Calculated properties

Ca3GaSi3 (Imm2) by r2SCAN => volume 22.9 Å³ per atom
BaZr2S4 (Cmcm) by r2SCAN => volume 22.7 Å³ per atom
Rb2YNp3O12 (C2/m) by r2SCAN => volume 18.9 Å³ per atom
NiAuS2 (R-3m) by r2SCAN => volume 17.6 Å³ per atom